Computed values

DFT (r2SCAN) predicts that AlW5 (C2/m) has a mean distance from the Al site to its 8 nearest neighbours of 2.771 Å.